First-principles data

Hf₂TiTe₆ (C2/m, No. 12), 2D sheet, 2-layer-thick film | HSE06+D3(BJ) | electronic density of states near the Fermi level (within about 0.2 eV): 0.188 states/eV per atom
BeAg2SiSe4 (I-4), Co substituting for Ag (site 1 of 2), 1 in 10 | GGA-PBEsol | net spin magnetization integrated over the cell: 2 μB | maximum site-projected spin moment: 1.684 μB
Ba₂Mg₆Ge₃ (P31m, No. 157), Nᵢ⁰ center, supercell of 33 atoms | GGA-PBEsol | electronic density of states near the Fermi level (within about 0.4 eV): 0.374 states/eV per atom
(010)-oriented GaAlSSe₂ surface (Cc, No. 9), thickness t = 5.7 Å | r²SCAN | E_surf: 0.38 J/m²
CoRh₃As₄P₄ (P1, No. 1) | optPBE-vdW | hole conductivity effective mass (directional harmonic mean): 0.237 m_0 | median ħω of optical transitions: 2.741 eV
(100)-oriented CaY₂As₂ surface (P4/mbm, No. 127), thickness t = 11.6 Å | r²SCAN | calculated band gap E_g: 0.00 eV
Y₂IrRh (P4/mmm, No. 123), Ir_Rh⁰ center, supercell of 32 atoms | r²SCAN | electronic density of states near the Fermi level (within about 0.4 eV): 0.400 states/eV per atom
ScTiGe₄ (Amm2, No. 38) | GGA-PBEsol | compression modulus: 103 GPa